Computed values

When MoW$_5$ [Cmmm] (under 3 GPa pressure) is calculated with r2SCAN, the density of states N(E) averaged over approximately E$_F$ ± 0.2 eV is 0.430 states/eV per atom.
We ran r2SCAN on yttrium nickel borocarbide [I4/mmm] ((001) biaxial strain, ε$_∥$ = +2%, ε$_⊥$ = 0) and found that its density of states N(E) averaged over approximately E$_F$ ± 0.2 eV is 0.479 states/eV per atom.